First-principles data

CCSD(T)//PBE0-D3(BJ) gives the gas-phase reaction AuMe3(PMe3) + HF → AuMe2F(PMe3) + CH4 (remark: not checked against measurements) an enthalpy of reaction at 298 K of -54.1 kJ mol⁻¹.

r2SCAN-D4//PBE0-D3(BJ) gives the gas-phase reaction SeEt2 + NH3 → SeEt(NH2) + C2H6 (remark: not checked against measurements) an enthalpy of reaction at 298 K of 37.1 kJ mol⁻¹.

ωB97M(2)//PBE0-D3(BJ) gives the gas-phase reaction Ir(MeCp)(cod) → Ir(cyclo[CH2CH2CHCHCH2CHCHCH])(MeCp) + H (cod: 1,5-cyclooctadiene) (remark: not checked against measurements) an enthalpy of reaction at 298 K of 385.6 kJ mol⁻¹.

CCSD(T)//ωB97X-D3(BJ) gives the ligand-exchange pathway from CuCl + SiH2Cl2 to CuH + SiHCl3 in the gas phase (remark: not checked against measurements) a ΔH_rxn at 298 K of 26.9 kJ mol⁻¹.

ωB97M-V//PBE0-D3(BJ) gives the gas-phase reaction Ni(acac)2 + NH3 → Ni(NH2)(acac) + Hacac (acac: acetylacetonato) (remark: not checked against measurements; spin-contaminated; a ground state's spin is unsure) an enthalpy of reaction at 298 K of 126.6 kJ mol⁻¹, a reaction Gibbs energy, Δ_rG, at T = 298 K and p = 1 bar of 101 kJ mol⁻¹, a reaction Gibbs energy, Δ_rG, at T = 500 K and p = 1 bar of 83 kJ mol⁻¹ and a reaction Gibbs energy, Δ_rG, at T = 700 K and p = 1 bar of 64 kJ mol⁻¹.

optB88-vdW//PBE0-D3(BJ) predicts that the gas-phase reaction Ru(C6H6)(chd) → Ru(C6H6) + chd (chd: 1,3-cyclohexadiene) (remark: not checked against measurements) has an enthalpy of reaction at 298 K of 355.9 kJ mol⁻¹.

rev-vdW-DF2//PBE0-D3(BJ) gives the gas-phase reaction AlH(CH3)I → Al(CH3) + HI (remark: the same calculation in ωB97M-V missed its lab check) an enthalpy of reaction at 298 K of 243.7 kJ mol⁻¹.

optB88-vdW//PBE0-D3(BJ) gives the gas-phase reaction CH3CH(CH3)NCH2 → CH3CHCH3 + CH2N (remark: not checked against measurements) an enthalpy of reaction at 298 K of 291.0 kJ mol⁻¹.

PW6B95-D3(BJ)//ωB97X-D3(BJ) predicts that the ligand-exchange pathway from MoF6 + TiCl4 to MoClF5 + TiCl3F in the gas phase (remark: not checked against measurements) has a ΔH_rxn at 298 K of 2.6 kJ mol⁻¹.

r2SCAN-D4//PBE0-D3(BJ) predicts that the gas-phase reaction GeMe3(NHiPr) → GeHMe3 + HN=CMe2 (remark: not checked against measurements) has an enthalpy of reaction at 298 K of 84.6 kJ mol⁻¹.

PBE0-D3(BJ)//ωB97X-D3(BJ) gives the gas-phase ligand exchange MoH2Cp2 + Al(CH3)3 → MoH2(CH3)Cp + Al(CH3)2Cp (remark: not checked against measurements) a ΔH_rxn at 298 K of 240.4 kJ mol⁻¹.

r2SCAN-D4//PBE0-D3(BJ) predicts that the gas-phase reaction B(NEt2)3 + HF → BF(NEt2)2 + HNEt2 (remark: not checked against measurements) has an enthalpy of reaction at 298 K of -77.0 kJ mol⁻¹.